Simulation summary

With harmonic transition-state theory on r²SCAN+rVV10//rev-vdW-DF2, we obtain for the reaction cyclo[CCCHCHCH]* → CCHCHCHC* on Si-terminated C49-TiSi2(021) (axes a < c < b) (remark: the same calculation in rev-vdW-DF2 missed its lab check on barriers; a much lower path may exist) a log₁₀ of the forward rate constant kf (s⁻¹) at 200 °C of -2.7, a log₁₀ of the forward rate constant kf (s⁻¹) at 300 °C of 0.2, a log₁₀ of the forward rate constant kf (s⁻¹) at 400 °C of 2.3 and a log10 of the reverse rate constant in s⁻¹ at 300 °C of 1.8. Calculations on ligand dissociation Co(CH₃N(CH₃)CH₂CHN(CH₃)CH₃)* → Co* + CH₃N(CH₃)CH₂CHN(CH₃)CH₃* on the mixed Al/Co-terminated (110) face of CoAl with harmonic transition-state theory on rev-vdW-DF2 (remark: this method missed its lab check on barriers) yield a log₁₀ of the forward rate constant kf (s⁻¹) at 200 °C of -1.9, a log₁₀ of the forward rate constant kf (s⁻¹) at 300 °C of 0.5 and a log₁₀ of the forward rate constant kf (s⁻¹) at 400 °C of 2.2. With harmonic transition-state theory on RPBE//rev-vdW-DF2, we obtain for Mo(PF₃)₅(a) → Mo(PF₃)₄(a) + PF₃(a) at the Si-terminated Mo₃Si(110) surface (remark: a ligand is bound by another atom than usual) a log₁₀ of the forward rate constant kf (s⁻¹) at 200 °C of 12.4, a log₁₀ of the forward rate constant kf (s⁻¹) at 300 °C of 12.4 and a log₁₀ of the forward rate constant kf (s⁻¹) at 400 °C of 12.4. Calculations on the reaction CH3C(CH)CH2* → CH2C(CH)CH2* + H* on Ru(10-15) with harmonic transition-state theory on optB88-vdW//rev-vdW-DF2 (remark: the same calculation in rev-vdW-DF2 missed its lab check on barriers) yield a log₁₀ of the forward rate constant kf (s⁻¹) at 200 °C of 12.2, a log₁₀ of the forward rate constant kf (s⁻¹) at 300 °C of 12.3, a log₁₀ of the forward rate constant kf (s⁻¹) at 400 °C of 12.3 and a log10 of the site-normalized backward rate constant in s⁻¹ at unit coverages, 300 °C of 6.3. Calculations on dissociation of adsorbed CH₃N into CH₂N* and H* on Si-terminated t-MoSi₂(112) (tetragonal) with harmonic transition-state theory on optB88-vdW//rev-vdW-DF2 (remark: the same calculation in rev-vdW-DF2 missed its lab check on barriers; the surface itself rearranges; the barrier may be too low, as DFT didn't follow the whole path) yield a log₁₀ of the forward rate constant kf (s⁻¹) at 200 °C of -0.6, a log₁₀ of the forward rate constant kf (s⁻¹) at 300 °C of 1.8, a log₁₀ of the forward rate constant kf (s⁻¹) at 400 °C of 3.4 and a log10 of the site-normalized backward rate constant in s⁻¹ at unit coverages, 300 °C of 3.2. Calculations on the ligand-elimination step MoBr* + H* → Mo* + HBr* on Mo(110) with harmonic transition-state theory on RPBE//rev-vdW-DF2 (remark: only an estimate, as no saddle converged) yield a 200 °C forward rate constant per site at unit coverages, log10(k/s⁻¹) of -10.3, a 300 °C forward rate constant per site at unit coverages, log10(k/s⁻¹) of -6.0 and a 400 °C forward rate constant per site at unit coverages, log10(k/s⁻¹) of -3.0. Calculations on CCHCHCHCCHO* → CCHCHCHC* + HCO* on Ir(211) with harmonic transition-state theory on optB88-vdW//rev-vdW-DF2 (remark: the same calculation in rev-vdW-DF2 missed its lab check on barriers) yield a log₁₀ of the forward rate constant kf (s⁻¹) at 200 °C of 7.8, a log₁₀ of the forward rate constant kf (s⁻¹) at 300 °C of 8.8, a log₁₀ of the forward rate constant kf (s⁻¹) at 400 °C of 9.6 and a log10 of the site-normalized backward rate constant in s⁻¹ at unit coverages, 300 °C of 2.4. Calculations on the elementary step CH₃NCH₂* + O* → CH₃NCH* + OH* on W(110) with harmonic transition-state theory on r²SCAN+rVV10//rev-vdW-DF2 (remark: the same calculation in rev-vdW-DF2 missed its lab check on barriers) yield a 200 °C forward rate constant per site at unit coverages, log10(k/s⁻¹) of -3.5, a 300 °C forward rate constant per site at unit coverages, log10(k/s⁻¹) of -0.6, a 400 °C forward rate constant per site at unit coverages, log10(k/s⁻¹) of 1.4 and a log10 of the site-normalized backward rate constant in s⁻¹ at unit coverages, 300 °C of 3.5. Calculations on the elementary step AlHF₂* + * → AlHF* + F* on RuAl(100) with Al termination with harmonic transition-state theory on RPBE//rev-vdW-DF2 yield a log₁₀ of the forward rate constant kf (s⁻¹) at 200 °C of 3.8, a log₁₀ of the forward rate constant kf (s⁻¹) at 300 °C of 5.4, a log₁₀ of the forward rate constant kf (s⁻¹) at 400 °C of 6.5, a log10 of the site-normalized backward rate constant in s⁻¹ at unit coverages, 300 °C of 7.9 and a log10 of the reactive sticking probability at 300 °C of 0.0. Calculations on SiHOCH₃(a) → CH₃O(a) + SiH(a) at the Si-terminated TaSi₂(101̄2) surface with harmonic transition-state theory on RPBE//rev-vdW-DF2 (remark: the surface itself rearranges) yield a log₁₀ of the forward rate constant kf (s⁻¹) at 200 °C of 9.9, a log₁₀ of the forward rate constant kf (s⁻¹) at 300 °C of 10.3 and a log₁₀ of the forward rate constant kf (s⁻¹) at 400 °C of 10.7. With harmonic transition-state theory on rev-vdW-DF2, we obtain for the surface reaction CH₃CH(C)CH₃* → CH₃C(C)CH₃* + H* on the Al-terminated γ-TiAl(110) surface (remark: this method missed its lab check on barriers) a log₁₀ of the forward rate constant kf (s⁻¹) at 200 °C of 5.4, a log₁₀ of the forward rate constant kf (s⁻¹) at 300 °C of 6.8, a log₁₀ of the forward rate constant kf (s⁻¹) at 400 °C of 7.8 and a log10 of the site-normalized backward rate constant in s⁻¹ at unit coverages, 300 °C of 5.1. With harmonic transition-state theory on r²SCAN+rVV10//rev-vdW-DF2, we obtain for CH₃CHO(a) → CH₃CO(a) + H(a) on CoSi₂(110)-Co/Si (remark: the same calculation in rev-vdW-DF2 missed its lab check on barriers) a log₁₀ of the forward rate constant kf (s⁻¹) at 200 °C of 6.9, a log₁₀ of the forward rate constant kf (s⁻¹) at 300 °C of 8.0, a log₁₀ of the forward rate constant kf (s⁻¹) at 400 °C of 8.8, a log10 of the site-normalized backward rate constant in s⁻¹ at unit coverages, 300 °C of 9.0 and a log10 of the reactive sticking probability at 300 °C of 0.0.